Calculated properties

Formula & Case & Method & Remark & Result \\
\hline
Si(OH)3–CH3 + HF2⁻(aq) (Si–C cleavage, low-k SiCOH cluster model) & associative path, 1 extra explicit water, 1 M etchant & r²SCAN-D4/SMD//B3LYP-D4 & this method missed its lab check; the change with temperature is unreliable; B3LYP-D4 and ωB97M-V disagree, so the saddle may be misplaced; with so few waters the barrier may be far off & log10(k_Eyring/s⁻¹) per bond at 80 °C with 1 mol/L etchant -8.5 \\
aqueous-phase scission of the germanium–silicon bond in GeH2(SiH3)-SiH3 (a molecular model for SiGe) by the F⁻ ion & cluster-continuum, 1 added explicit waters, etchant at 1 M, direct pathway without adduct intermediate & ωB97M-V/C-PCM//B3LYP-D4 & this method missed its lab check; the change with temperature is unreliable; with so few waters the barrier may be far off; ωB97M-V's barriers for Ge and SiGe are far above those from measured etch rates & log10(k_Eyring/s⁻¹) per bond at 80 °C with 1 mol/L etchant -7.3 \\
reaction in water of the HF2⁻ anion with the silicon nitride model compound Si(OH)3-NH2 to break the Si–N bond & no added explicit water, 1 mol L⁻¹ etchant, associative reaction path & PBE0-D3(BJ)/SMD//B3LYP-D4 & this method missed its lab check; the change with temperature is unreliable; with so few waters the barrier may be far off; ωB97M-V's Si-N barriers are far below those from measured etch rates & log10(k_Eyring/s⁻¹) per bond at 80 °C with 1 mol/L etchant 3.4 \\
the aqueous cleavage of the Si-N bond of Si(OH)3-NHSi(OH)3 (a cluster model of silicon nitride) by HO2⁻ (keeping its O-O bond) & 3 further explicit waters, etchant at 1 mol/L, associative path & PBE0-D3(BJ)/SMD//B3LYP-D4 & this method missed its lab check; the change with temperature is unreliable; ωB97M-V's Si-N barriers are far below those from measured etch rates & log10(k_Eyring/s⁻¹) per bond at 80 °C with 1 mol/L etchant 5.6 \\
Si–N bond cleavage in SiF3-N(CH3)2 (a cluster model of SiCN) by HF2⁻ in aqueous solution & 3 additional explicit H₂O, etchant at 1 mol L⁻¹, associative reaction path & LC-ωPBE-D3(BJ)/SMD//B3LYP-D4 & this method missed its lab check; the change with temperature is unreliable; ωB97M-V's Si-N barriers are far below those from measured etch rates & log10(k_Eyring/s⁻¹) per bond at 80 °C with 1 mol/L etchant 3.6 \\
aqueous Si–Si bond cleavage in SiH2(OH)-SiH3 (a cluster model of silicon) by H2O with the assistance of NH3 & 3 additional explicit H₂O, etchant at 1 mol L⁻¹, associative reaction path & DLPNO-CCSD(T)/CBS//B3LYP-D4 plus ωB97M-V/SMD solvation & this method missed its lab check; the change with temperature is unreliable & log10(k_Eyring/s⁻¹) per bond at 80 °C with 1 mol/L etchant 2.0 \\
Al-As bond breaking by HBr(aq) in AlAs modeled as an AlCl2(H2O)-AsH2 cluster & direct reaction with 1 M pre-associated etchant without forming an adduct, 3 extra explicit solvent waters & LC-ωPBE-D3(BJ)/SMD//B3LYP-D4 & this method missed its lab check; the change with temperature is unreliable; another path, with a much lower barrier, may be taken instead; the metal has fewer neighbors than in many solids, so may react far more easily than its film; the metal may hold too few waters; ωB97M-V's barriers on metals are below measured ones & log10 k (Eyring, per bond, k in s⁻¹, 80 °C, 1 M preassociated etchant) 5.9 \\
aqueous cleavage of the Si-O bond of Si(OH)3-OH by water (helped by ethylenediamine) & 3 additional explicit H₂O, etchant at 1 mol L⁻¹, associative reaction path & LC-ωPBE-D3(BJ)/SMD//B3LYP-D4 & this method missed its lab check; the change with temperature is unreliable & log10(k_Eyring/s⁻¹) per bond at 80 °C with 1 mol/L etchant 3.6 \\
the aqueous cleavage of the Ge-O bond of Ge(GeH3)(OH)2-OGeH3 (a cluster model of germanium's native oxide) by H2O2 (keeping its O-O bond) & 3 further explicit waters, etchant at 1 mol/L, associative path & ωB97M-V/C-PCM//B3LYP-D4 & this method missed its lab check; the change with temperature is unreliable & log10(k_Eyring/s⁻¹) per bond at 80 °C with 1 mol/L etchant -0.3 \\
In-O bond breaking by H2O2(aq), without O-O scission, in In2O3 modeled as an In(OH)F(H2O)-OIn(OH)2(H2O) cluster & 3 additional explicit H₂O, etchant at 1 mol L⁻¹, path starting with binding of the new group at the metal center & LC-ωPBE-D3(BJ)/SMD//B3LYP-D4 & this method missed its lab check; the change with temperature is unreliable; the metal has fewer neighbors than in many solids, so may react far more easily than its film; the metal may hold too few waters; ωB97M-V's barriers on metals are below measured ones; forms with a further bridge, which can be much lower, were left out & log10(k_Eyring/s⁻¹) per bond at 80 °C with 1 mol/L etchant 6.3 \\
aqueous Ge–S oxidation reaction between H2O2 and the GeH2(OH)–SGeH3 molecular cluster model of GeS2 & stepwise oxidative pathway, 1 M etchant, 3 added explicit waters & LC-ωPBE-D3(BJ)/SMD//B3LYP-D4 & this method missed its lab check; B3LYP-D4 and ωB97M-V disagree, so the saddle may be misplaced & log10(k_Eyring/s⁻¹) per bond at 25 °C with 1 mol/L etchant -19.4 \\
the aqueous cleavage of the Si-N bond of Si(NHSiH3)(NH2)2-NH2 (a cluster model of silicon nitride) by HO2⁻ (keeping its O-O bond) & 3 further explicit waters, etchant at 1 mol/L, associative path & PBE0-D3(BJ)/SMD//B3LYP-D4 & this method missed its lab check; the change with temperature is unreliable; ωB97M-V's Si-N barriers are far below those from measured etch rates & log10(k_Eyring/s⁻¹) per bond at 80 °C with 1 mol/L etchant 5.3 \\